{"compound": "YScRhPd", "space_group": "Imm2", "method": "RPA@r2SCAN", "energy of mixing from Sc2RhPd and Y2RhPd in the Fm-3m structure [meV/atom]": 20.04}